DFT results

## Mo5Nb6W (Immm, #71)
DFT-r2SCAN results
volume-normalized absorption cross section of a small nanosphere in water (400–700 nm): 12 μm²/μm³
volume-normalized absorption cross section of a small nanosphere in water (700–1350 nm): 3.8 μm²/μm³

## InPt3Si4Sr2 (P-4m2, #115)
DFT-r2SCAN results
number of 3p electrons per silicon atom in filled states: 3.0
normalized first moment of the occupied Si 3p projected density of states about EF: -3.49 eV